crystal	symmetry	case	method	remark	result
Ta₃W₃C₂N₄	P3m1, #156	chlorine replacing nitrogen (site 3 of 4), on 1 of 16 sublattice sites	TM	-	average DOS within approximately ±0.4 eV of the Fermi level 0.241 states/eV per atom
MoRh₂Ni	Amm2, #38	-	GGA-PBEsol	-	average DOS within approximately ±0.4 eV of the Fermi level 0.875 states/eV per atom
D019 Fe₃Ga	-	platinum replacing iron, 16.7% Pt doping	HISS	doubtful: the cell isn't fully relaxed	average DOS within approximately ±0.4 eV of the Fermi level 0.339 states/eV per atom; spin polarization near the Fermi level -37.36 %; net spin magnetisation per cell 14.39 μB; max. atomic spin moment ms 3.203 μB
B2 RhAl	Pm-3m, #221	ruthenium replacing aluminum, 12.5% Ru doping	GGA-PBEsol	-	average DOS within approximately ±0.4 eV of the Fermi level 0.649 states/eV per atom; spin polarization near the Fermi level -12.90 %; max. atomic spin moment ms 0.883 μB
Mg14YMn	P-6m2	neutral Mg vacancy (next to 10 Mg and 2 Y), 32-atom cell	GGA-PBEsol	-	average DOS within approximately ±0.4 eV of the Fermi level 0.594 states/eV per atom; spin polarization near the Fermi level -13.13 %; net spin magnetisation per cell 8.035 μB
CaLaY2Ru	P4/mmm	neutral Ca vacancy, 30-atom cell	r²SCAN	-	average DOS within approximately ±0.4 eV of the Fermi level 0.944 states/eV per atom
SrRh2As2	P21/c	Y substituting for Sr, 1 in 8	GGA-PBEsol	-	average DOS within approximately ±0.4 eV of the Fermi level 0.468 states/eV per atom
PdBiTe	P213	neutral H interstitial, 24-atom cell	HSE	-	average DOS within approximately ±0.4 eV of the Fermi level 0.349 states/eV per atom